DFT results

DFT (PBEsol) run on copper dialuminide [I4/mcm], randomly distributed S_Al substitutional defects, Al-site fraction 9%, overall site fraction 6.2/100 (remark: many defects may have changed form on relaxing) finished: typical S–S nearest-neighbor distance = 3.71 Å, typical separation of S from its nearest Cu neighbour = 2.43 Å, typical separation of S from its nearest Al neighbour = 2.40 Å, typical Cu–Cu nearest-neighbor distance = 2.43 Å, typical separation of Cu from its nearest Al neighbour = 2.51 Å, typical Al–Al nearest-neighbor distance = 2.71 Å